Computed values

the reaction CH3CH(CH3)OH* → CH3CH(CH2)OH* + H* on Mo(110) precovered with 2.3 (Cp) per nm², 1.75 nm² cell; rev-vdW-DF2 (remark: this method missed its lab check on clean surfaces' barriers); activation barrier from the adsorbed reactant: 0.74 eV
am-Ga₂O₃, Ga atom (neighbours O at 1.83, 1.84 and 1.87 Å; H at 1.53 Å; nearest metal Ga at 3.01 Å; 1.53 Å from the defect) at interstitial H (charge -1; as H on metal; nearest metals Ga at 1.5 Å, Ga at 2.6 Å, Ga at 2.6 Å, Ga at 2.7 Å and Ga at 3.4 Å); r2SCAN ΔSCF (remark: not checked against measurements; a learned potential made the glass; usually not the lowest form at this charge; without the cell's charged background, about 0.2 eV higher per unit of positive charge); core-level Ga 2p binding-energy shift (relative to its element's mean in the defect-free film): -0.65 eV
AlN(0001) with 0.75 ML F (relative to top-layer Al), ligand transfer F* + Hacac → acac* + HF, which hands acac to a top Al atom (originally bonded to 3 N and 3 F), A = 1.33 nm² per surface cell; HSE06-D3(BJ)//r2SCAN+rVV10 (remark: r2SCAN+rVV10 missed its lab check on barriers; a bond has opened before the start, over an unknown barrier; the barrier may be largely the molecule's release from another site; the polar slab has an unscreened field); activation barrier (from the adsorbed state): 0.50 eV; transition-state energy (relative to the separated reactants): -3.30 eV; reverse barrier (from the adsorbed products): 0.44 eV
amorphous mixed oxide of indium, gallium and zinc in the atomic proportions 2:3:1, O atom (bonded to 1 In and 2 Ga; 3.39 Å from the defect) at interstitial H (charge +1; as a hydroxyl; nearest metals Ga at 2.5 Å, Ga at 2.6 Å, Ga at 2.6 Å, Zn at 2.7 Å and In at 2.8 Å); HSE06 on r2SCAN geometries (remark: such values missed their lab check; a learned potential made the glass); quadrupole coupling C_Q of ¹⁷O: 6.07 MHz
amorphous In-Ga-O with In:Ga = 1:1, O atom (bonded to 1 In and 2 Ga; 3.70 Å from the defect) at interstitial H (charge +1; as a hydroxyl; nearest metals Ga at 2.5 Å, In at 2.6 Å, In at 2.9 Å, Ga at 3.1 Å and Ga at 3.2 Å); r2SCAN (remark: such values missed their lab check; a learned potential made the glass); quadrupole coupling C_Q of ¹⁷O: -6.03 MHz; field-gradient asymmetry η: 0.61
InGaZnO₄ in non-crystalline form, reaction Ga-O + NH3 → Ga-NH2 + H-O of one molecule with one Ga-O bond, one site chosen for a low-lying TS, bond length 1.91 Å, attacked Ga neighbors: 5 O, leaving O neighbors: 2 Ga + 1 In, angles to the bond: 104°, 105°; rev-vdW-DF2 on r2SCAN+rVV10 geometries (remark: barely checked against measurements; a learned potential made the glass; other bonds change too; probably about 0.2 eV too low, to judge by coupled cluster on molecules; the search is unsure in glasses with a metal); transition-state energy (relative to the free gas and the empty glass): 0.42 eV
free-standing (110) slab of tetragonal (P42/nmc) ZrO₂ with 6 cation layers, indexed with a = 3.6 Å, b = 3.6 Å, c = 5.2 Å, coverage of 1 HCl per 26 Å² on each surface; one-shot HSE06 on r2SCAN+rVV10 orbitals and geometries (remark: not checked against measurements; it may have no barrier to the lower form; sensitive to the arrangement of H; only metastable; the k-mesh can miss a band edge); ionisation energy (face with the higher vacuum level): 7.92 eV; ionisation energy (face with the lower vacuum level): 7.79 eV; electron affinity (face with the higher vacuum level): 2.86 eV; electron affinity (face with the lower vacuum level): 2.73 eV; calculated band gap (counting any surface states): 5.1 eV
amorphous Ta3N5, one triplet O2 molecule; r2SCAN on r2SCAN+rVV10 geometries (remark: not checked against measurements; a learned potential made the glass; the search can miss sites where the gas takes an electron or reacts; for the intact gas, which may also react with the glass; in some cells the gas is partly an ion, which semilocal DFT favours, or some of the gas's spin passes to the glass); solution energy at the lowest site (from the free gas, negative if bound, median over 5 cells): 0.97 eV